{"formula": "Sc3GaC", "sg": "Pm-3m, #221", "xc": "PBEsol", "remark": "doubtful", "D(E) averaged from about 0.2 eV below to about 0.2 eV above E_F [states/eV per atom]": 0.170}